First-principles data

- TiO₂ (rutile phase, 8-f.u. supercell, 1 Ti replaced with Zr), C2/m structure at its equilibrium lattice parameters: r2SCAN+rVV10 (remark: not checked against measurements) proportion of the valence band edge derived from oxygen states 0.98, Ti contribution to the conduction band minimum 0.95
- non-crystalline Al₂O₃ with 7.2 surface OH groups per square nanometer, reaction [C3H7O]* + MoO2Cl2 → Cl* + [C3H7O]MoO2Cl at a full inhibitor layer of isopropanol (bound by iPrOH + OH* → C3H7O* + H2O; 3.6 per nm²), less one molecule per cell,, surface cell area 1.11 nm²: r2SCAN+rVV10 (remark: an unconfirmed saddle; one patch of a glass that a learned potential made; the slab has a lower form) Bader atomic charge of the Al atom taking part in the reaction, at the transition state 2.57 e, Bader atomic charge of the O atom taking part in the reaction, at the transition state -1.15 e, Bader atomic charge of the Mo atom taking part in the reaction, at the transition state 2.56 e, Bader atomic charge of the Cl atom taking part in the reaction, at the transition state -0.74 e
- aqueous [WO2(H3SiO4)(OH)(H2O)2], octahedral, singlet, ligand bound by 1 O, protonated at O ×3; ligand, in any protonation state: silicate: B3LYP-D4/C-PCM with 12 explicit outer waters average W–O(ligand) bond length 1.933 Å, W–oxo bond length (avg.) 1.744 Å, mean W–O(hydroxo) distance 1.951 Å, average W–OH₂ bond length 2.295 Å, number of hydrogen bonds donated to outer-sphere water molecules 7, number of H-bonds accepted from outer-shell waters 6
- interstitial H in amorphous In-Ga-Zn oxide (In:Ga:Zn = 1:3:6), mean over 3 sites with 1 Ga + 2 Zn around the hydroxyl's O, Fermi level at the conduction band minimum, against ½H2: HSE06 (remark: a learned potential made the glass; not checked against measurements) energy required to form the defect in charge state +1 -0.27 eV
- ZrO₂:Ba (Pca2₁, 6.25% cation-site substitution, 3.12% of O sites vacant for charge balance), (111) film, 0% biaxial strain, Zr₃₀Ba₂O₆₂ SQS cell, single domain, axis 1 = long axis, axis 3 ∥ P (fluorite reference): r2SCAN+rVV10 (remark: not checked against measurements) second-order elastic constant C44 82 GPa, second-order elastic constant C55 76 GPa, second-order elastic constant C66 99 GPa
- hydroxylated (1̄11) surface of monoclinic ZrO₂, with 4.5 bridging OH groups per nm², reaction C4H12NOSi* + H2O → C4H13NOSi + OH* at a full inhibitor layer of bis(dimethylamino)dimethylsilane (bound by SiMe2(NMe2)2 + H* → SiC4H12N* + C2H7N; 2.3 per nm²), surface cell area 1.33 nm², p = 10 Pa: transition-state theory on ωB97M-V//r2SCAN+rVV10 (remark: r2SCAN+rVV10 missed its lab check on layers' densities and losses; a higher saddle may lie on the way) Arrhenius activation energy at 250 °C, relative to the adsorbed state 1.60 eV, log10(k/s⁻¹) from the adsorbed state at 250 °C -2.7, decadic logarithm of the reverse reaction rate constant, k in s⁻¹, at 250 °C 3.2, log10 of the reactive uptake coefficient at 250 °C -10.1
- the aqueous cleavage of the Si-O bond of SiF3-OSi(OH)2F (a cluster model of SiO2) by acid hydrolysis with H3O⁺, 3 further explicit waters, etchant at 1 mol/L, associative path: LC-ωPBE-D3(BJ)/SMD//B3LYP-D4 (remark: this method missed its lab check; in ωB97M-V/SMD it lies below a neighboring minimum, so is no barrier from that side; probably too high, as the hydronium must stay beside the bond) Gibbs energy ΔG of transition state 3 (hydrogen transfer step) with respect to infinitely separated reactants at 25 °C 61.7 kJ mol⁻¹
- 2H-WSe2 (P63/mmc) with Nb on 4.17% of the W sites (6.7×10²⁰ cm⁻³), bulk layered crystal, periodic array of neutral dopants, at the undoped r2SCAN+rVV10 lattice, no spin-orbit coupling: r2SCAN on r2SCAN+rVV10 geometries (remark: not checked against measurements; the sampled k-points may miss some valleys) E_V − E_F (undoped host with the same number of holes in jellium) 0.293 eV